Crystal & Case & Functional & Remark & Result \\
\hline
amorphous HfO2 with 6.7 OH per nm² & HfCl4 adsorbed on a full inhibitor layer of benzenethiol (bound by PhSH + OH* → C6H5S* + H2O; 4.2 per nm²), 1.19 nm² cell & transition-state theory on optB88-vdW//r2SCAN+rVV10 & not checked against measurements; one patch of a glass that a learned potential made; with estimated vibrations & log10 of the first-order rate constant for molecular desorption in s⁻¹ at 150 °C 12.7 \\
aqueous cleavage of the Si-O bond of SiF-O at a corner of the cage Si4O6, whose other corners bear H (a cluster model of SiO2) by H3PO4 & 3 additional explicit water molecules, 1 M etchant, associative mechanism & r2SCAN-D4/SMD//B3LYP-D4 & this method missed its lab check & ΔG(isolated reactants → Si–O cleavage TS4) at 25 °C 19.5 kJ/mol; ΔG of the product complex vs. separated reactants (25 °C) -71.9 kJ/mol \\